Computed values

formula & space group & system & functional & remark & result \\
\hline
Ag2CdTe4V & I-42m, tetragonal & -0.5% uniaxial strain along [001] & HISS & doubtful: it relaxed to a cell whose proportions differ from the given one's by over 8% & average DOS within approximately ±0.2 eV of the Fermi level 0.256 states/eV per atom; spin polarization near the Fermi level 76.92 %; max. atomic spin moment m_s 2.091 μ_B; strain energy 0.073 meV/atom; applied uniaxial stress (σ > 0 for tension) -0.119 GPa \\
ordered Zr0.25Ti0.75Si0.5Ge0.5 & Pm, monoclinic & - & DFT-HSE06 & - & average DOS within approximately ±0.2 eV of the Fermi level 0.289 states/eV per atom \\
AgNiTi & I4mm, tetragonal & - & BLYP & - & average DOS within approximately ±0.2 eV of the Fermi level 0.479 states/eV per atom; mean carrier speed at the Fermi energy 3.613 10⁵ m/s \\
La2Ru2Zn & Immm, orthorhombic & - & BLYP & - & average DOS within approximately ±0.2 eV of the Fermi level 0.586 states/eV per atom \\